Simulation summary

1. Si–N bond cleavage in Si(NH2)2F-NHSiH3 (a silicon nitride cluster model) by HF2⁻ with NH4⁺ in aqueous solution, explicit solvation by 3 extra waters, 1 molar etchant in preassociated form, associative channel: ωB97M-V/C-PCM//B3LYP-D4 (remark: this method missed its lab check; probably overstates the barrier, as another protonated group would leave first; another path, with a much lower barrier, may be taken instead; ωB97M-V's Si-N barriers are far below those from measured etch rates) ΔG‡ at 25 °C (maximum rise in G from the reactants or any prior minimum) 58.7 kJ mol⁻¹, lg(k/s⁻¹) per bond from Eyring theory at 25 °C and c(preassociated etchant) = 1 mol/L 2.5
2. interstitial H near the interface of nitrided SiO2 on the polar faces of 4H-SiC, 4.9 Å into the 4H-SiC from interface 1, the Si face, (0001), of 4H-SiC against nitrided SiO2, bonded to 1 C + 1 Si at charge +1, bonded to 2 Si at charge -1: HISS (remark: one site in one model; a metastable level in HSE06; its depth differs with its charge; the same calculation in HSE06 missed its lab check) defect level (0/-1) above E_V of 4H-SiC 1.46 eV
3. clean Si(001)-2×1, band of the wag of AsH2 bonded to Si (one mode per cell) at the reacting site after the step AsH3(g) → AsH2* + H* (at neighbouring atoms of two dimers in one row (bare Si and bare Ge)), 2.4 nm² cell: r2SCAN+rVV10 (remark: the product may have lower forms) harmonic vibrational frequency 584 cm^-1, harmonic frequency with H replaced by D 435 cm^-1
4. Ag at the Σ13 (431)[-111] symmetric tilt grain boundary in bcc Mo, one solute atom per 1.01 nm²: RPBE (remark: the same calculation in r2SCAN missed its lab check) minimum segregation energy over all sites, relative to a substitutional site in bulk Mo (negative if bound) -0.73 eV
5. non-crystalline InGaZnO4 formed by cooling at 3 kelvin per picosecond, Ga atom (bonded to 4 O; 3.60 Å from the defect) at interstitial H (charge -1; as a hydroxyl; nearest metals Ga at 2.3 Å, Zn at 2.5 Å, Zn at 2.6 Å, In at 3.0 Å and Zn at 3.1 Å): DFT-r2SCAN (remark: such values missed their lab check; a learned potential made the glass; it may ionize in a larger cell; metals trap two of the electrons, and in HSE06 such forms are almost never as stable as charge +1) C_Q (e²qQ/h) of ⁷¹Ga 20.3 MHz, quadrupole asymmetry parameter η 0.17
6. gaseous Pt(guan)2, guan: N,N'-diisopropyl-2-dimethylamidoguanidinato: ωB97M-V//PBE0-D3(BJ) ground-state multiplicity 1
7. gas-phase dissociative electron attachment e⁻ + SiH3(hfac) → SiH3⁻ + hfac, hfac: hexafluoroacetylacetonato: B2GP-PLYP-D3(BJ)//ωB97X-D3(BJ) (remark: not checked against measurements) thermochemical onset at 0 K 3.04 eV
8. α-cristobalite SiO2(101) with 4.9 single silanols per nm², band of the Si-I stretch of I bonded to Si (mixed with the skeletal bend at SiH2 bonded to I and O; one mode per cell) at the reacting site after the step O-H* + SiH2I2 → O-SiH2I* + HI, 1.6 nm² cell: DFT-PBEsol (remark: not checked against measurements; the product may have lower forms; less sure, as it couples to atoms that were held) out-of-plane IR intensity per cell 3.3 km/mol
9. atomically adsorbed chlorine on O-covered RuAl(100) (Al-terminated, initial O coverage 20.5 per nm²), slab area 1.07 × 10⁻¹⁴ cm² per cell: rev-vdW-DF2 (remark: the surface itself rearranges; the layer rearranges into a lower form than its reference; may include a further rebuilding of the surface) Bader charge on the adsorbate (net) -0.79 e, ΔWF on adsorption 0.13 eV, ω_max of the adsorbate (harmonic) 290 cm^-1
10. O in place of one Si atom 4.5 Å below the Si-terminated CoSi2(111) surface, O relaxes off the site: BEEF-vdW on rescaled rev-vdW-DF2 geometries (remark: the same calculation in rev-vdW-DF2 missed its lab check on pure metals; the thin clean slab is slightly more stable with its upper planes slid; in this small cell a structure with slid planes lies lower) substitutional formation energy E_f (μ_O from gaseous H2O minus H2, μ_Si from bulk solid Si) 2.76 eV
11. an extra Mo atom in amorphous SiBCN with 8% H, mean over cells' lowest sites: DD-PBE0 on r2SCAN geometries (remark: not checked against measurements; the glass is a bond-switching model; the guest binds to a flaw of the glass in some cells; this method may prefer other sites) (+1/0) thermodynamic transition level above the valence band edge 1.75 eV
12. isolated neutral Br–W atom pair, lowest state found, referenced to the free atoms: scalar-relativistic Hartree-Fock (remark: not checked against measurements) potential energy of interaction with the atoms 0.35 Å apart 8846.4 eV, potential energy of interaction with the atoms 0.4 Å apart 6043.3 eV, potential energy of interaction with the atoms 0.45 Å apart 4263.9 eV, potential energy of interaction with the atoms 0.5 Å apart 3061.3 eV, potential energy of interaction with the atoms 0.6 Å apart 1601.2 eV, potential energy of interaction with the atoms 0.7 Å apart 894.8 eV
13. monoclinic HfO2, defect pair of a F-on-O substitution and an interstitial N atom, charge +1, spin 1/2, on the O site with 3 Hf at a mean 2.08 Å, about C1 symmetry, nucleus: N with 1 O at 1.39 Å and 4 Hf at 2.20 to 2.92 Å, part of the defect and with the most spin: DFT-HSE06 (remark: this charge is never the stable one) PAW-sphere p spin population of the atom 0.501 electrons
14. isolated neutral Ca–Te atom pair, interaction energy as a fraction of the bare internuclear repulsion, lowest state identified: scalar-relativistic r2SCAN (remark: not checked against measurements) screening function χ at an internuclear separation of 2 Å 0.000224, screening function χ at an internuclear separation of 2.2 Å -0.000199, screening function χ at an internuclear separation of 2.4 Å -0.000435
15. clean α-Al2O3(0001), C atom (bonded to 3 H and Pt; one of 3 alike) of intact adsorbed Pt(MeCp)Me3, adsorbed at a surface density of 0.73 × 10¹⁴ per cm²: r2SCAN ΔSCF on r2SCAN+rVV10 geometries (remark: its lab check passed, but had no case like this) BE(C 1s) relative to E_vac of the surface prior to adsorption (single-line experimental calibration) 289.42 eV
16. ferroelectric LiNbO3 [R3c, No. 161], Cu-on-Li substitution: DFT-r2SCAN (remark: the spin is unsure) no. of unpaired e⁻ (charge +4) 0.0, no. of unpaired e⁻ (charge +3) 1, no. of unpaired e⁻ (charge +2) 2, no. of unpaired e⁻ (charge +1) 1, no. of unpaired e⁻ (charge 0) 0.0, local magnetic moment on the Cu atom in charge state +3, within its PAW sphere 0.44 μ_B